Relaxed structures from a DFT study of interstitial O near the interface of amorphous SiO2 on amorphous InGaZnO4

They can include metastable forms and reference structures, such as a clean host or a free molecule. Learned potentials proposed many of the starting structures, and made any amorphous part.

A periodic cell (Ga40In40O301Si70Zn40, charge -1, net moment 1 μB), relaxed in HSE06:
491
Lattice="11 11 0 -11 11 0 0 0 26.3236" pbc="T T T"
O -4.122 4.56 0.001
O 4.745 10.333 0.046
O 7.615 9.974 0.147
Si -1.691 10.092 0.082
Si 9.306 10.074 0.074
O -3.379 9.976 0.168
O 9.75 11.549 0.365
O -1.258 11.568 0.384
O -4.289 12.909 0.397
O 6.718 12.906 0.406
O 1.564 7.495 0.512
O -6.356 14.773 0.549
O 1.557 18.509 0.543
Zn -2.148 2.152 0.585
Zn 0.451 5.808 0.589
Zn -2.164 13.169 0.621
O 4.65 14.776 0.565
Zn 0.439 16.819 0.606
O 2.177 2.506 0.723
Ga -4.723 11.17 0.714
Ga 6.28 11.166 0.719
O 2.178 13.52 0.733
O -8.834 10.47 0.817
O 2.099 10.461 0.8
In -5.589 5.809 0.938
In 5.408 5.809 0.917
O -1.452 6.06 0.995
O -1.465 17.061 1.021
O 6.686 7.45 1.118
O -4.314 7.451 1.112
O -0.996 9.068 1.156
O -1.015 20.056 1.164
In -2.346 7.611 1.897
Ga 0.934 8.744 1.907
In -2.355 18.613 1.938
Ga 0.931 19.735 1.947
Zn 3.017 3.882 1.978
Zn 3.003 14.893 1.998
O -1.928 3.221 2.17
O 1.067 4.744 2.19
In -9.072 12.017 2.208
In 1.899 12.023 2.196
O -1.949 14.23 2.209
O 1.052 15.755 2.21
O -4.949 10.796 2.473
O 6.09 10.801 2.479
O 4.35 5.412 2.674
Zn 4.648 9.416 2.723
O 4.325 16.418 2.687
O 2.694 8.484 2.827
Zn -6.387 9.407 2.767
Ga -0.297 3.617 2.866
O -8.308 8.483 2.876
Ga -0.315 14.635 2.89
O -0.046 7.51 3.082
O -10.24 10.294 3.108
O 0.746 10.281 3.128
O -0.064 18.517 3.119
O -4.986 13.864 3.199
O 6.007 13.865 3.19
O 0.465 2.023 3.321
O 3.511 10.957 3.295
O 0.448 13.03 3.311
O -7.485 10.947 3.368
O -7.843 13.545 3.438
Zn -3.121 13.526 3.542
O 3.147 13.549 3.455
Zn 7.867 13.491 3.455
Zn 3.654 7.004 3.711
O -2.825 8.569 3.663
O 8.177 8.566 3.72
Ga -5.413 15.538 3.812
Ga 5.56 15.526 3.82
Zn 3.656 18.006 3.756
O -3.968 5.616 3.934
Zn 0.796 5.931 3.899
Zn -3.592 10.315 3.864
Zn 7.402 10.323 3.947
Zn 0.788 16.937 3.92
In -5.951 12.222 4.016
In 5.027 12.228 3.989
O -3.956 16.655 3.986
Ga 2.256 9.871 4.143
O 5.127 8.206 4.203
Ga -8.779 9.883 4.202
O 8.572 11.863 4.249
O -5.848 8.201 4.252
O -2.425 11.834 4.266
O -0.642 4.548 4.484
O -0.654 15.567 4.514
In -0.343 0.634 4.662
In -0.331 11.63 4.656
In -1.043 8.194 4.792
In -1.042 19.211 4.844
O 2.428 6.157 4.919
Zn -4.151 7.402 4.862
Zn 6.824 7.439 4.896
O 2.408 17.17 4.949
O 6.037 10.871 5.229
Ga -8.402 13.241 5.178
Ga 2.595 13.232 5.197
O -4.865 10.874 5.251
In -2.59 4.948 5.402
O -9.205 11.597 5.406
O 1.794 11.575 5.386
O -6.208 15.603 5.468
O 4.777 15.624 5.482
In -2.597 15.987 5.465
O -3.653 14.164 5.571
O 7.29 14.169 5.601
O -8.294 9.021 5.726
O 2.679 9.03 5.691
O -0.386 9.85 5.736
O -0.158 20.82 5.693
O -2.399 6.967 5.834
Zn 4.958 9.319 5.933
O -6.704 12.925 5.924
O 4.315 12.955 5.925
Zn -5.963 9.306 5.971
O -2.373 18.005 5.955
O 0.198 7.022 6.088
O 1.911 3.601 6.241
O 1.887 14.596 6.235
O 0.192 18.044 6.165
O -0.833 1.912 6.29
Zn -0.075 3.712 6.307
Ga 3.182 5.018 6.285
O -0.826 12.889 6.294
Zn -0.098 14.698 6.325
Ga 3.154 16.007 6.29
In -3.011 12.268 6.375
In 7.998 12.335 6.405
Ga 1.898 7.551 6.494
Ga 1.897 18.567 6.537
O 8.36 10.366 6.841
Ga -5.347 14.514 6.75
Ga 5.631 14.493 6.751
O 6.229 8.018 6.858
O -4.772 7.94 6.959
O -1.525 4.774 7.272
In -8.946 10.521 7.259
In 2.019 10.511 7.252
O -1.504 15.806 7.322
O 2.986 6.41 7.436
O -2.805 10.489 7.407
Ga -0.975 6.622 7.505
O 2.952 17.378 7.472
Zn -0.862 20.896 7.54
Zn -0.935 9.829 7.614
O -6.738 10.168 7.572
O 4.23 10.178 7.578
O -4.818 12.826 7.596
O -4.327 15.878 7.634
Ga -1.015 17.693 7.562
O -4.384 4.871 7.678
Ga 7.525 8.995 7.712
Ga -6.45 11.981 7.666
Ga 4.536 11.987 7.657
O 6.184 12.782 7.667
Ga -3.46 8.838 7.875
O -6.947 14.94 7.924
O 4.021 14.914 7.928
O 2.769 12.301 8.14
O 1.598 8.639 8.152
O -8.2 12.307 8.228
O 1.609 19.658 8.203
Zn -0.544 1.733 8.319
O -1.768 8.127 8.251
Zn -0.562 12.681 8.329
O -1.775 19.281 8.329
Zn -5.281 6.6 8.391
Zn 5.886 6.656 8.363
O -10.626 11.049 8.426
O -2.452 13.174 8.408
Ga 2.471 3.084 8.499
O 0.344 10.993 8.45
O 8.539 13.151 8.46
Ga 2.441 14.042 8.505
Ga -3.047 3.952 8.623
Ga -2.976 14.975 8.585
O 0.633 3.307 8.737
O 0.612 14.296 8.739
O 0.35 6.181 8.784
O 0.305 17.248 8.874
O 6.934 9.839 9.271
In 2.288 7.016 9.376
Ga -4.135 12.427 9.397
In 2.299 17.984 9.423
O -6.636 7.628 9.492
O 4.499 7.635 9.475
Ga 6.82 12.327 9.548
O -4.127 9.104 9.587
O -3.528 18.132 9.563
Ga -0.216 4.69 9.669
In -6.216 9.601 9.714
In 4.781 9.632 9.68
O -5.925 11.691 9.661
Ga -0.189 15.692 9.677
O 4.996 11.741 9.766
O -2.067 4.894 9.907
O -4.293 14.236 9.89
O 6.65 14.243 9.92
Zn -6.065 15.128 9.893
Zn 4.871 15.06 9.858
Zn 0.95 9.675 10.005
O -2.01 15.743 9.969
Zn 0.941 20.639 9.976
O 3.151 14.013 10.286
O -7.797 14.07 10.288
O -4.721 6.105 10.405
O 3.334 5.668 10.577
In 8.45 9.023 10.584
O 3.484 16.564 10.586
O -8.107 10.1 10.726
O 2.868 10.123 10.729
O 10.196 10.204 10.658
O -4.94 16.737 10.658
O -3.295 11.675 10.844
In -2.617 9.622 10.912
O -0.679 10.337 10.852
In -7.841 12.12 10.908
O 7.789 11.849 11.042
O 1.38 8.024 11.091
In 3.195 12.111 11.051
Ga -3.089 16.799 11.106
O 1.415 19.003 11.137
Ga -3.06 5.894 11.178
O -1.127 2.579 11.334
O 0.541 4.992 11.31
Ga -6.219 6.721 11.322
Ga 4.668 6.716 11.349
O 0.569 15.939 11.347
O -1.202 13.468 11.451
Ga -0.562 0.824 11.578
Zn 2.398 4.303 11.558
O -2.031 7.335 11.636
Zn 2.401 15.268 11.559
O -1.918 18.154 11.677
O 1.22 1.344 11.826
In -3.232 13.654 11.789
In 7.829 13.833 11.786
Ga -0.393 11.868 11.866
O 1.312 12.554 12.012
O -6.239 8.471 12.066
O 4.704 8.458 12.05
O -5.27 13.493 12.287
In 0.161 6.894 12.351
O 7.479 9.283 12.441
O 5.748 13.553 12.368
In 0.197 17.845 12.385
Zn -0.212 3.766 12.643
O -3.418 4.75 12.577
Zn -0.452 14.817 12.626
O -3.332 15.625 12.562
In -8.295 8.933 12.714
In 2.683 8.917 12.739
O -3.44 9.466 12.817
Zn 7.876 11.188 12.964
O -7.39 12.125 12.986
O 4.491 5.7 13.089
O 3.656 12.149 13.107
O 4.579 16.712 13.088
O 9.897 10.991 13.214
O 2.154 6.902 13.42
O -1.074 11.016 13.418
O 2.214 17.874 13.423
O 2.334 4.211 13.455
Zn -2.494 7.889 13.547
Ga -5.246 9.204 13.529
Ga 5.772 9.182 13.459
O 5.982 11.089 13.531
Si 5.195 12.527 13.535
Si -5.89 12.56 13.489
O 2.483 15.175 13.491
Zn -2.478 18.933 13.475
O -0.727 5.454 13.615
O -5.089 11.141 13.641
O -0.573 19.383 13.642
O -0.602 8.363 13.697
Zn -3.104 11.207 13.687
O -0.709 16.465 13.687
O 1.361 10.123 13.779
O -9.659 10.214 13.786
O 8.23 13.043 13.838
In -5.038 15.261 13.815
Si 3.037 5.611 13.906
In -9.269 12.509 13.908
In 5.973 15.2 13.898
Si 3.142 16.628 13.921
In 1.929 13.048 14.008
O -2.756 13.079 13.994
O -0.133 2.539 14.118
Si -0.234 20.898 14.061
Si -0.172 9.852 14.156
O -0.126 13.661 14.16
O -4.345 7.803 14.462
O 6.768 7.901 14.459
O -6.942 9.24 14.502
O 4.109 9.23 14.489
O -5.846 13.571 14.716
O 5.229 13.478 14.812
Si -1.583 2.459 14.861
Si -1.526 13.52 14.973
Si -1.249 5.383 15.135
Si -1.229 16.421 15.211
O -1.937 3.955 15.408
O -2.346 6.587 15.353
O -4.664 16.389 15.424
O -2.311 17.624 15.43
O -4.672 5.312 15.517
O 3.36 5.66 15.493
O -1.906 14.995 15.543
O 3.428 16.653 15.511
Si -3.981 6.716 15.624
Si -3.952 17.772 15.616
O -0.731 21.044 15.6
O -0.661 9.989 15.713
O -8.845 12.833 15.83
O 2.126 12.997 15.977
O -0.01 5.601 16.134
Si -6.93 9.652 16.086
Si 4.08 9.7 16.051
O -1.399 1.516 16.157
O -1.286 12.515 16.214
O 0.045 16.64 16.164
O -5.631 10.59 16.28
O 5.364 10.652 16.255
O 2.755 10.494 16.502
O -3.117 10.75 16.506
O -8.253 10.408 16.594
O 7.861 10.682 16.616
Si 9.441 10.984 16.619
Si -1.511 10.981 16.658
Si 3.565 5.121 16.999
O -6.697 8.388 17.042
O -6.615 14.75 17.04
Si 3.61 16.115 17.03
O -4.27 7.335 17.089
O 6.682 7.361 17.074
O 4.275 8.467 17.064
Si -8.518 11.945 17.099
Si 2.483 11.976 17.135
O 4.389 14.725 17.064
Si -4.506 11.189 17.248
Si 6.475 11.186 17.275
O -4.695 12.789 17.381
O 6.317 12.788 17.438
O 2.075 4.93 17.636
Si 0.55 5.46 17.623
O 2.116 15.965 17.66
Si 0.588 16.485 17.657
O 4.431 6.118 17.948
Si -5.68 7.458 17.876
Si 5.272 7.486 17.86
Si -6.053 13.53 17.902
Si 4.955 13.518 17.947
O -7.213 12.411 17.952
O 3.785 12.406 18.017
O 4.492 17.085 17.989
O 10.003 10.728 18.106
O -1.071 10.735 18.183
O 1.275 11.897 18.206
O -9.715 11.986 18.182
O 0.507 6.949 18.27
O 0.532 17.972 18.302
O -0.415 4.489 18.493
O -0.378 15.505 18.515
O -4.576 10.554 18.737
O 6.342 10.552 18.76
Si -0.052 0.685 18.997
Si -0.063 11.672 19.039
O -0.924 2.017 19.285
O -5.251 8.079 19.318
O 5.711 8.064 19.321
O -0.896 13.032 19.301
O -5.686 14.074 19.392
O 5.322 14.091 19.425
O 2.54 8.059 19.595
O 2.566 19.088 19.606
Si 1.092 7.341 19.707
Si 1.124 18.36 19.735
Si -0.659 3.524 19.76
Si -0.646 14.54 19.778
Si -5.159 9.604 19.894
Si 5.799 9.585 19.91
O -6.691 9.939 20.317
O 4.272 9.909 20.352
O -10.681 10.994 20.401
O 0.303 10.99 20.447
O 3.113 4.021 20.461
O 0.109 8.364 20.483
O 3.106 14.997 20.49
O 0.138 19.37 20.517
O 1.277 5.996 20.569
O 1.323 17.011 20.586
O 0.652 3.476 20.695
O -1.893 4.056 20.686
O 0.646 14.497 20.735
Si -6.306 14.824 20.658
Si 4.69 14.837 20.684
O -1.893 15.062 20.69
O 5.292 5.317 20.865
Si -7.695 8.805 20.861
Si 3.279 8.754 20.861
O 5.252 16.347 20.875
Si 1.749 4.559 21.102
Si 1.757 15.568 21.131
O -4.311 9.779 21.248
Si 0.58 9.677 21.321
O 6.663 9.765 21.258
Si 0.596 20.71 21.316
O -6.964 7.645 21.736
O 4.016 7.587 21.72
O 2.134 9.485 21.732
O -8.841 9.55 21.72
O -6.038 13.967 22
O 4.971 13.997 22.033
Si -6 6.396 22.073
Si 5.01 6.365 22.06
Si -2.183 3.942 22.27
Si -2.19 14.944 22.274
O -4.539 6.95 22.425
O 6.456 6.952 22.429
O -3.467 14.005 22.537
O 7.545 13.999 22.545
O 1.899 4.726 22.696
O -0.204 9.804 22.703
O 1.896 15.743 22.724
O -0.21 20.842 22.687
O -2.119 8.025 22.831
Si -4.267 10.349 22.777
Si 6.717 10.348 22.782
O -2.114 19.027 22.818
O -4.943 11.812 22.898
O 6.053 11.818 22.898
O -0.847 3.423 23.01
O -2.476 5.397 22.969
Si -4.902 13.411 22.994
Si 6.108 13.416 23.008
O -0.863 14.422 23.029
O -2.479 16.401 22.967
O -2.686 10.591 23.08
O 8.299 10.582 23.085
Si -3.155 6.859 23.204
Si -3.153 17.864 23.198
O 4.368 5.526 23.316
O 4.356 16.568 23.334
Si -1.591 9.459 23.398
Si 9.411 9.463 23.388
O -4.907 9.337 23.834
O 6.065 9.349 23.846
Si 2.913 5.058 23.891
Si 2.913 16.072 23.916
O -5.234 13.889 24.508
O 5.781 13.892 24.524
Si -0.438 3.462 24.579
Si -0.446 14.47 24.596
O 2.387 6.355 24.722
O 0.724 2.374 24.84
O 2.954 3.7 24.783
O -3.417 6.897 24.812
O 2.968 14.704 24.794
O 2.375 17.352 24.765
O -3.408 17.907 24.808
O 0.726 13.392 24.851
O -1.328 9.411 24.98
O -1.321 20.396 24.971
O -8.166 9.092 25.085
O 2.839 9.096 25.08
O -8.027 11.932 25.096
O 2.968 11.936 25.116
O -0.11 4.953 25.167
O -0.121 15.966 25.178
O -1.869 3.202 25.332
Si 2.238 2.373 25.43
Si 2.241 13.383 25.439
O -1.869 14.21 25.361
In -4.798 8.45 25.636
In 6.21 8.444 25.634
In -2.299 5.281 25.659
Si 2.764 7.586 25.708
In -2.3 16.295 25.672
Si 2.759 18.593 25.737
Si -7.83 10.495 25.879
Si 3.15 10.493 25.893
Si -5.057 14.223 26.079
Si 5.95 14.225 26.096
O -6.689 7.3 26.218
O 4.318 7.293 26.19
O -6.224 10.331 26.314
O -4.132 15.562 26.302

A periodic cell (Ga40In40O301Si70Zn40, charge -2), relaxed in HSE06:
491
Lattice="11 11 0 -11 11 0 0 0 26.3236" pbc="T T T"
O -4.121 4.557 0.002
O 4.743 10.341 0.035
O -4.135 15.566 -0.001
O 7.605 9.974 0.133
Si -1.69 10.092 0.08
Si 9.298 10.064 0.064
O -3.376 9.981 0.178
O 9.745 11.545 0.318
O -1.253 11.57 0.362
O -4.287 12.912 0.412
O 6.714 12.904 0.409
O 1.563 7.498 0.524
O 1.562 18.53 0.538
Zn 0.46 5.802 0.585
Zn 8.855 13.142 0.583
Zn -2.159 13.166 0.625
O -6.362 14.78 0.56
O 4.648 14.782 0.563
Zn 0.445 16.838 0.599
O 2.175 2.512 0.718
Ga -4.72 11.174 0.733
Ga 6.275 11.164 0.72
O 2.188 13.52 0.732
O -8.775 10.486 0.823
O 2.104 10.467 0.812
In -5.587 5.812 0.939
In 5.407 5.813 0.948
O -1.442 6.062 0.987
O -1.457 17.073 1.019
O -4.301 7.442 1.102
O 6.688 7.452 1.119
O -0.993 9.071 1.155
O -1.03 20.063 1.168
In -2.337 7.605 1.897
Ga 0.934 8.741 1.922
Zn 3.023 3.885 1.993
Zn 2.998 14.904 2.003
In -2.355 18.61 1.95
Ga 0.943 19.738 1.964
O -1.928 3.225 2.151
O 1.072 4.752 2.186
In -9.04 12.025 2.216
In 1.914 12.032 2.203
O -1.949 14.261 2.184
O 1.069 15.769 2.186
O -4.965 10.785 2.484
O 6.088 10.79 2.478
O 4.353 5.418 2.7
O 4.33 16.425 2.687
O 2.712 8.485 2.833
Zn -6.412 9.418 2.8
Zn 4.662 9.411 2.758
Ga -0.298 3.624 2.854
O -8.315 8.491 2.899
Ga -0.309 14.655 2.861
O -0.054 7.522 3.095
O -10.224 10.317 3.077
O 0.742 10.268 3.148
O -0.063 18.523 3.109
O -5.004 13.858 3.198
O 6.001 13.871 3.176
O 0.47 2.034 3.311
O 3.521 10.962 3.31
O 0.429 13.031 3.258
O -7.482 10.947 3.427
O -7.841 13.529 3.423
O 3.136 13.548 3.455
Zn 7.867 13.511 3.451
Zn -3.118 13.581 3.539
O -2.843 8.556 3.653
O 8.17 8.56 3.723
Zn 3.668 7.007 3.751
Zn -3.574 10.321 3.844
Ga -5.396 15.532 3.839
Ga 5.559 15.529 3.821
Zn 3.667 18.018 3.762
O -3.97 5.617 3.943
Zn 0.793 5.935 3.9
Zn 7.427 10.324 3.93
Zn 0.805 16.954 3.921
In 5.037 12.238 4
O -3.958 16.679 3.981
Ga 2.267 9.872 4.14
In -5.938 12.222 4.074
Ga -8.813 9.907 4.245
O -2.44 11.859 4.228
O 8.584 11.87 4.202
O -5.84 8.208 4.269
O 5.124 8.228 4.266
O -0.675 4.576 4.448
O -0.633 15.597 4.473
In -0.348 0.645 4.644
In -0.349 11.65 4.623
In -1.07 8.212 4.798
In -1.045 19.207 4.842
O 2.413 6.181 4.934
Zn -4.151 7.405 4.869
O 2.429 17.167 4.939
Zn 6.828 7.433 4.955
O 6.091 10.908 5.23
Ga -8.421 13.229 5.164
Ga 2.59 13.227 5.204
O -4.794 10.872 5.288
In -2.609 4.937 5.427
O -9.235 11.591 5.434
O 1.76 11.579 5.378
O -3.583 14.198 5.497
O -6.208 15.599 5.479
O 4.785 15.612 5.487
In -2.574 16.003 5.46
O 7.291 14.147 5.581
O -0.105 20.809 5.617
O -8.258 9.031 5.74
O 2.585 9.046 5.706
O -0.717 9.946 5.757
O -2.414 6.956 5.853
O -6.774 12.834 5.944
O 4.303 12.941 5.925
O -2.357 18.005 5.946
Zn -5.968 9.318 5.982
Zn 5.069 9.341 5.985
O 1.845 3.619 6.113
O 0.16 7.083 6.097
O 0.225 18.041 6.142
Zn -0.092 3.719 6.246
O -0.814 12.934 6.236
O 1.893 14.609 6.213
O -0.85 1.916 6.272
Ga 3.146 4.991 6.302
In -3.02 12.293 6.337
Zn -0.079 14.742 6.272
Ga 3.16 16.011 6.287
In 7.978 12.29 6.378
Ga 1.873 7.544 6.495
Ga 1.917 18.586 6.542
O 8.407 10.326 6.763
Ga 5.633 14.47 6.751
Ga -5.372 14.609 6.846
O 6.279 8.021 6.924
O -4.767 7.97 6.986
O -1.495 4.77 7.266
In 2.031 10.521 7.251
In -8.859 10.557 7.302
O -1.45 15.818 7.307
O 2.879 6.383 7.459
Ga -1.032 6.658 7.49
O -4.783 12.946 7.524
O 2.982 17.391 7.463
Zn -0.793 20.922 7.467
O -6.718 10.189 7.585
O 4.226 10.18 7.554
O 6.194 12.766 7.644
Ga -0.969 17.704 7.558
O -4.366 4.836 7.681
Ga 7.619 8.967 7.742
Zn -1.023 9.935 7.681
Ga -6.348 11.998 7.73
Ga 4.541 11.99 7.693
O -4.259 15.903 7.657
O 3.959 3.962 7.811
O -2.997 10.69 7.776
O 4.036 14.915 7.938
Ga -3.521 8.898 7.954
O 2.771 12.315 8.142
O -1.808 8.208 8.222
O 1.588 8.672 8.184
Zn -0.461 12.751 8.246
O 1.635 19.671 8.205
Zn -0.506 1.754 8.284
O -1.65 19.324 8.257
Zn -5.287 6.586 8.389
O 0.351 11.034 8.402
O -10.578 11.072 8.405
O -8.103 12.311 8.42
O -2.349 13.171 8.369
O 8.558 13.081 8.454
Ga 2.473 14.057 8.549
Ga 2.548 3.115 8.599
Ga -3.075 3.862 8.647
Zn 5.997 6.609 8.589
Ga -2.941 14.945 8.58
O 0.699 3.318 8.789
O 0.256 6.251 8.816
O 0.656 14.333 8.766
O 0.338 17.252 8.872
O 6.974 10.019 9.186
Ga -3.845 12.217 9.337
In 2.233 7.045 9.383
In 2.31 17.982 9.423
O -6.622 7.625 9.498
O 4.469 7.609 9.491
Ga 6.884 12.134 9.515
Ga -0.245 4.71 9.631
In 4.803 9.595 9.64
O -5.666 11.617 9.578
O -4.125 8.966 9.696
O 4.992 11.707 9.748
Ga -0.202 15.716 9.69
In -6.184 9.597 9.768
O -3.607 18.365 9.785
O -2.101 4.863 9.887
O -4.123 14.056 9.864
O 6.653 14.13 9.91
Zn 4.917 15.035 9.879
O -2.035 15.82 9.942
Zn 0.886 20.584 9.942
Zn 0.997 9.677 9.989
O 3.201 13.995 10.315
O -4.774 5.988 10.411
O -7.716 14.092 10.386
Zn -5.832 14.699 10.528
In 8.436 9.015 10.604
O -5.097 16.503 10.634
O 3.456 16.564 10.585
O 3.09 5.809 10.741
O -8.077 10.104 10.72
O 2.901 10.092 10.713
O 10.189 10.215 10.654
O -0.653 10.307 10.773
In -2.535 9.466 10.925
In -8.019 12.109 10.887
O -3.128 11.62 10.981
Ga -3.183 16.948 11.007
O 1.332 8.059 11.149
O 7.768 11.769 11.102
In 3.227 12.077 11.059
O 1.419 19.013 11.132
Ga -3.093 5.837 11.172
O -1.222 2.544 11.321
O 0.437 4.962 11.323
Ga 4.626 6.647 11.299
Ga -6.242 6.697 11.323
O 0.588 15.961 11.343
O -1.11 13.524 11.384
Ga -0.6 0.817 11.608
Zn 2.291 4.314 11.562
O -2.073 7.291 11.63
Zn 2.407 15.253 11.556
In -3.125 13.761 11.732
O -1.87 18.151 11.723
Ga -0.399 11.862 11.765
In 7.736 13.757 11.778
O 1.155 1.45 11.855
O 1.323 12.507 11.979
O -6.259 8.439 12.071
O 4.692 8.37 12.088
O -5.26 13.561 12.178
In 0.158 6.868 12.368
O 5.69 13.527 12.389
In 0.18 17.86 12.388
O 7.469 9.265 12.478
O -3.354 15.72 12.508
Zn -0.446 3.783 12.604
O -3.427 4.694 12.579
Zn -0.366 14.824 12.634
In -8.311 8.917 12.725
In 2.678 8.857 12.742
O -3.463 9.409 12.8
O -7.424 12.261 12.933
Zn 7.875 11.15 13.034
O 4.463 5.614 13.107
O 3.641 12.097 13.131
O 4.563 16.668 13.093
O 9.895 10.986 13.24
O -1.072 11.017 13.323
Zn -3.133 11.273 13.291
Si -5.894 12.611 13.383
O 2.208 17.847 13.42
O 2.313 4.123 13.49
O 2.118 6.824 13.465
Ga 5.768 9.136 13.459
Ga -5.249 9.205 13.512
O -5.128 11.172 13.473
O 2.457 15.139 13.491
Zn -2.463 18.921 13.486
O -0.792 5.469 13.639
Zn -2.518 7.86 13.578
O 5.966 11.061 13.559
Si 5.173 12.49 13.566
O -0.639 8.364 13.658
O -9.636 10.19 13.736
O -0.685 16.448 13.701
O -0.567 19.381 13.693
O 1.353 10.092 13.773
In -4.965 15.319 13.829
In 1.795 1.908 13.899
Si 3.027 5.549 13.928
O 8.194 13.033 13.878
O -2.762 13.098 13.882
In 5.959 15.174 13.919
Si 3.119 16.593 13.917
In 1.902 12.979 13.991
O -0.192 2.614 14.124
Si -0.198 9.857 14.1
O -0.133 13.627 14.147
Si -0.19 20.904 14.067
O -4.368 7.785 14.473
O 6.782 7.889 14.497
O -6.926 9.249 14.49
O 4.105 9.197 14.505
O -5.788 13.598 14.627
O 5.218 13.45 14.838
Si -1.624 2.473 14.891
Si -1.559 13.497 14.914
Si -1.283 5.38 15.169
Si -1.229 16.392 15.21
O -1.993 3.964 15.45
O -2.363 6.594 15.411
O -4.685 5.302 15.529
O 3.344 5.609 15.512
O -1.939 14.969 15.495
O -4.665 16.396 15.483
O 3.405 16.621 15.511
O -2.296 17.6 15.468
Si -4.007 6.712 15.644
O -0.673 21.076 15.616
O -0.701 9.997 15.651
Si -3.931 17.772 15.656
O -8.84 12.916 15.859
O 2.126 12.968 15.963
O -0.015 5.569 16.142
Si -6.934 9.685 16.064
Si 4.086 9.677 16.06
O -1.398 1.532 16.182
O -5.635 10.628 16.238
O -1.367 12.499 16.164
O 0.041 16.575 16.175
O 5.369 10.63 16.268
O -8.26 10.451 16.549
O 2.762 10.473 16.517
O -3.135 10.693 16.578
O 7.877 10.675 16.603
Si -1.54 10.964 16.625
Si 9.46 10.987 16.618
Si 3.568 5.099 17.021
Si 3.597 16.1 17.031
O -4.31 7.335 17.104
O 6.702 7.36 17.116
O -6.714 8.439 17.051
O 4.283 8.447 17.078
Si -8.523 11.973 17.088
Si 2.494 11.963 17.13
O -6.606 14.732 17.053
O 4.411 14.73 17.083
Si -4.524 11.184 17.25
Si 6.491 11.168 17.273
O -4.693 12.788 17.388
O 6.331 12.771 17.447
Si 0.549 5.441 17.632
O 2.077 4.914 17.662
O 2.11 15.921 17.673
Si 0.586 16.45 17.665
Si -5.722 7.479 17.879
Si 5.279 7.471 17.879
Si -6.05 13.515 17.922
Si 4.969 13.507 17.947
O 4.437 6.101 17.961
O -7.216 12.403 17.965
O 3.798 12.398 18.004
O 4.443 17.11 17.98
O -1.031 10.726 18.134
O 9.995 10.725 18.117
O 1.3 11.907 18.219
O -9.724 11.991 18.169
O 0.503 6.936 18.268
O 0.537 17.947 18.293
O -0.418 4.476 18.504
O -0.386 15.489 18.535
O -4.659 10.562 18.741
O 6.364 10.527 18.758
Si -0.048 0.677 18.998
Si -0.054 11.659 19.018
O -0.921 2.003 19.308
O 5.702 8.05 19.346
O -5.295 8.083 19.331
O -0.895 13.011 19.294
O -5.687 14.057 19.413
O 5.323 14.068 19.435
O 2.535 8.062 19.584
O 2.554 19.075 19.617
Si 1.093 7.332 19.702
Si 1.113 18.342 19.73
Si -0.664 3.513 19.773
Si -0.65 14.513 19.788
Si -5.201 9.607 19.906
Si 5.801 9.579 19.913
O 4.271 9.912 20.343
O -6.724 9.934 20.362
O -10.656 10.975 20.392
O 0.289 10.968 20.429
O 3.108 3.994 20.48
O 0.107 8.344 20.486
O 3.099 14.981 20.491
O 0.12 19.352 20.506
O 1.294 5.988 20.56
O 1.309 16.993 20.583
O 0.645 3.475 20.711
O -1.904 4.046 20.689
O 0.641 14.478 20.749
Si -6.31 14.81 20.676
Si 4.683 14.82 20.687
O -1.904 15.028 20.694
O 5.278 5.309 20.869
Si -7.716 8.78 20.883
Si 3.276 8.756 20.851
O 5.245 16.33 20.876
Si 1.748 4.553 21.111
Si 1.751 15.555 21.134
O -4.325 9.789 21.242
Si 0.573 9.665 21.314
O 6.654 9.765 21.265
Si 0.579 20.687 21.313
O -6.977 7.619 21.747
O 4.007 7.587 21.712
O -8.869 9.504 21.749
O 2.13 9.486 21.721
O -6.037 13.961 22.022
O 4.96 13.985 22.039
Si -6 6.379 22.076
Si 5 6.365 22.058
Si -2.192 3.933 22.274
Si -2.196 14.929 22.279
O -4.539 6.938 22.414
O 6.447 6.949 22.422
O 7.536 13.991 22.547
O -3.466 13.985 22.553
O 1.89 4.738 22.703
O -0.207 9.795 22.698
O 1.899 15.747 22.724
O -0.24 20.839 22.673
O -2.123 8.018 22.825
Si -4.268 10.343 22.777
Si 6.7 10.339 22.792
O -2.128 19.016 22.81
O -4.949 11.803 22.924
O 6.04 11.811 22.912
O -0.854 3.415 23.01
O -2.48 5.391 22.966
Si -4.903 13.402 23.017
Si 6.099 13.408 23.017
O -0.864 14.421 23.033
O -2.492 16.392 22.951
O -2.685 10.587 23.066
O 8.28 10.571 23.105
Si -3.159 6.853 23.203
Si -3.164 17.851 23.194
O 4.359 5.534 23.317
O 4.364 16.554 23.342
Si 9.393 9.449 23.39
Si -1.596 9.453 23.393
O -4.892 9.313 23.824
O 6.043 9.334 23.845
Si 2.907 5.066 23.898
Si 2.914 16.074 23.921
O -5.232 13.892 24.527
O 5.776 13.891 24.529
Si -0.438 3.459 24.578
Si -0.45 14.477 24.601
O 2.381 6.361 24.731
O 0.728 2.375 24.83
O 2.955 3.706 24.782
O -3.418 6.891 24.809
O 2.963 14.704 24.794
O 2.382 17.36 24.765
O -3.418 17.894 24.803
O 0.722 13.398 24.857
O -1.339 9.404 24.976
O -1.329 20.366 24.969
O -8.153 9.103 25.076
O 2.832 9.098 25.089
O -8.015 11.943 25.082
O 2.957 11.934 25.111
O -0.108 4.951 25.161
O -0.124 15.975 25.175
O -1.868 3.201 25.331
Si 2.241 2.377 25.428
Si 2.238 13.384 25.442
O -1.873 14.215 25.363
In 6.204 8.438 25.638
In -4.794 8.459 25.643
In -2.299 5.278 25.663
Si 2.764 7.59 25.72
In -2.306 16.294 25.689
Si 2.766 18.607 25.735
Si -7.803 10.508 25.866
Si 3.147 10.497 25.897
Si -5.059 14.226 26.099
Si 5.949 14.224 26.102
O -6.685 7.309 26.22
O 4.316 7.291 26.199
O -6.192 10.341 26.275
